{"formula": "an O vacancy near the interface of amorphous Al2O3 on amorphous InGaZn4O7", "case": "2.6 Å into the amorphous InGaZn4O7 from interface 2, total charge +2, reaction: H in the O vacancy + H on a nearby anion → the vacancy + H2", "xc": "HSE06 + transition-state theory with a kT/h prefactor", "remark": "one path at one site in one model; not checked against measurements", "log10 of the zero-point-corrected reverse rate per second (at 125 °C)": 8.0, "log10 of the zero-point-corrected reverse rate per second (at 400 °C)": 10.2}
{"formula": "SiO2 layer on Si0.75Ge0.25(110) strained to match silicon in-plane", "case": "Si dangling bond (backed by three Si, a centre of the Pb family) near the interface, 0.9 Å into the Si0.75Ge0.25 from interface 1, total charge 0, reaction: Si• + H2O → Si-OH + H", "xc": "r2SCAN+rVV10 + transition-state theory with a kT/h prefactor", "remark": "one path at one site in one model; the bonds that change differ from those named; the released atom ends up bonded, not free; not checked against measurements", "log10 of the zero-point-corrected reverse rate per second (at 125 °C)": 4.9, "log10 of the zero-point-corrected reverse rate per second (at 400 °C)": 8.4}
{"formula": "regular O atom near the amorphous Al2O3/bixbyite In2O3(001) heterojunction", "case": "1.9 Å into the amorphous Al2O3 from interface 2, total charge +1, reaction: O-H → H on another O, sought towards the channel's middle", "xc": "r2SCAN + transition-state theory with a kT/h prefactor", "remark": "one path at one site in one model; not checked against measurements", "log10 of the zero-point-corrected reverse rate per second (at 125 °C)": 4.9, "log10 of the zero-point-corrected reverse rate per second (at 400 °C)": 8.4}
{"formula": "threefold-coordinated Si atom with one dangling bond and three N neighbours, near the interface between Si3N4 and the polar faces of Al0.25Ga0.75N", "case": "5.1 Å into the amorphous Si3N4 from interface 2, the N face, (000-1), of Al0.25Ga0.75N against Si3N4, total charge 0, reaction: Si• + HF → Si-F + H", "xc": "r2SCAN+rVV10 + transition-state theory with a kT/h prefactor", "remark": "one path at one site in one model; a higher saddle may be missing; more than one step, with one saddle converged; not checked against measurements", "log10 of the zero-point-corrected reverse rate per second (at 125 °C)": 5.9, "log10 of the zero-point-corrected reverse rate per second (at 400 °C)": 9.0}
{"formula": "a C dangling bond (backed by three Si) near the interface of SiO2 on the polar faces of 4H-SiC", "case": "0.8 Å into the 4H-SiC from interface 2, the C face, (000-1), of 4H-SiC against SiO2, total charge 0, reaction: C• + H2 → C-H + H", "xc": "HISS + transition-state theory with a kT/h prefactor", "remark": "one path at one site in one model; the products have a lower arrangement; the same calculation in HSE06 missed its lab check", "log10 of the zero-point-corrected reverse rate per second (at 125 °C)": 10.5, "log10 of the zero-point-corrected reverse rate per second (at 400 °C)": 11.7}
{"formula": "Si dangling bond backed by two O and one Si near the SiO2/Si(001) interface (model 2)", "case": "0.9 Å into the amorphous SiO2 from interface 1, total charge +1, reaction: Si-H → bare Si + H in a nearby bond", "xc": "HSE06 + transition-state theory with a kT/h prefactor", "remark": "one path at one site in one model; this method missed its lab check", "log10 of the zero-point-corrected reverse rate per second (at 125 °C)": 6.8, "log10 of the zero-point-corrected reverse rate per second (at 400 °C)": 9.5}
{"formula": "a regular O atom near the interface of amorphous Al2O3 on amorphous InGa3Zn2O8", "case": "5.2 Å into the amorphous Al2O3 from interface 1, total charge +1, reaction: O-H → H on another O, sought towards the channel's middle", "xc": "HSE06 + transition-state theory with a kT/h prefactor", "remark": "one path at one site in one model; not checked against measurements", "log10 of the zero-point-corrected reverse rate per second (at 125 °C)": 1.0, "log10 of the zero-point-corrected reverse rate per second (at 400 °C)": 6.1}
{"formula": "silicon dangling bond with three silicon back bonds near the interface of HfO2 on SiO2/Si(001)", "case": "0.6 Å into the Si from interface 4, the lower (001) face of Si against SiO2, total charge 0, reaction: Si• + HF → Si-F + H", "xc": "r2SCAN+rVV10 + transition-state theory with a kT/h prefactor", "remark": "one path at one site in one model; the released atom ends up bonded, not free; not checked against measurements", "log10 of the zero-point-corrected reverse rate per second (at 125 °C)": -3.7, "log10 of the zero-point-corrected reverse rate per second (at 400 °C)": 3.3}
{"formula": "N vacancy near the interface of a Si3N4 layer on the polar faces of GaN", "case": "3.9 Å into the GaN from interface 1, the Ga face, (0001), of GaN against Si3N4, total charge +1, reaction: the N vacancy + H2 → 2 H on its cations", "xc": "HSE06 + transition-state theory with a kT/h prefactor", "remark": "one path at one site in one model; not checked against measurements", "log10 of the zero-point-corrected reverse rate per second (at 125 °C)": -14.1, "log10 of the zero-point-corrected reverse rate per second (at 400 °C)": -2.8}
{"formula": "a Si dangling bond (backed by three Si) near the interface of Si2N2O on Si(001)", "case": "1.0 Å into the Si from interface 2, total charge +1, reaction: Si-H + H in a bond of the channel → bare Si + H2", "xc": "HSE06 + transition-state theory with a kT/h prefactor", "remark": "one path at one site in one model; the H2 is bound to the site; this method missed its lab check", "log10 of the zero-point-corrected reverse rate per second (at 125 °C)": 9.9, "log10 of the zero-point-corrected reverse rate per second (at 400 °C)": 11.4}
{"formula": "Si4O5N2 on Si(001)", "case": "Si dangling bond (backed by three Si, a centre of the Pb family) near the interface, 0.9 Å into the Si from interface 1, total charge 0, reaction: Si• + H2 → Si-H + H", "xc": "r2SCAN+rVV10 + transition-state theory with a kT/h prefactor", "remark": "one path at one site in one model; the released atom ends up bonded, not free; the same calculation in HSE06 missed its lab check", "log10 of the zero-point-corrected reverse rate per second (at 125 °C)": 10.5, "log10 of the zero-point-corrected reverse rate per second (at 400 °C)": 11.7}
{"formula": "an O vacancy near the interface of amorphous ZrO2 on amorphous Al2O3", "case": "1.9 Å into the amorphous Al2O3 from interface 1, total charge +1, reaction: H in the O vacancy → the vacancy + H on a nearby anion", "xc": "HISS + transition-state theory with a kT/h prefactor", "remark": "one path at one site in one model; the products have a lower arrangement; not checked against measurements", "log10 of the zero-point-corrected reverse rate per second (at 125 °C)": -1.8, "log10 of the zero-point-corrected reverse rate per second (at 400 °C)": 4.4}